Q: What does r²SCAN give for Ca3WO6 in R-3?
A: The energy of formation is -3.08 eV per atom.
In the lab, Ca3WO6 (P21/c) shows a formation enthalpy of -2933 kJ/mol (298 K).